First-principles data

1. TiV2O7 (space group Pa-3, #205): hybrid DFT (HSE06) energy of formation -2.7 eV per atom
2. LaFeSi (space group P4/nmm, #129): r2SCAN+rVV10 energy of formation -0.5 eV per atom
3. Mg2HgZnSe4 (space group I-42m, #121): r2SCAN+rVV10 energy of formation -1.0 eV per atom
4. La4O (space group Pm-3m, #221): r2SCAN+rVV10 energy of formation -1.2 eV per atom
5. CdGaO(BO3) (space group Ccc2, #37): DFT (r2SCAN) energy of formation -2.1 eV per atom
6. Mg2Ga2Te2S3 (space group P-3m1, #164): r2SCAN+rVV10 energy of formation -1.0 eV per atom
7. AlHf4N3 (space group P63/mmc): DFT (PBEsol) energy of formation -1.5 eV per atom
8. fluorite-type SrCl2: DFT (r2SCAN) energy of formation -2.8 eV per atom [experiment: formation enthalpy = -2.864 eV/atom (cubic, 298 K)]
9. MnCo5Al4 (space group P4/mmm): DFT (r2SCAN) energy of formation -0.5 eV per atom
10. BiGa2S4 (space group P4/nnc, #126): DFT (r2SCAN) energy of formation -0.7 eV per atom
11. LuTa3O9 (space group P21/m, #11): DFT (r2SCAN) energy of formation -3.3 eV per atom
12. BeCdSi2Sb4 (space group I-4, #82): DFT (r2SCAN) energy of formation 0.0 eV per atom
13. Sc3MoN4 (space group P-1, #2): hybrid DFT (HSE06) energy of formation -1.7 eV per atom
14. Na3HfNbSi3O12 (space group Cc): hybrid DFT (HSE06) energy of formation -2.8 eV per atom
15. InAlO3 (space group P63/mmc): hybrid DFT (HSE06) energy of formation -2.4 eV per atom
16. BiInS (space group C2/m, #12): vdW-DF-cx energy of formation -0.3 eV per atom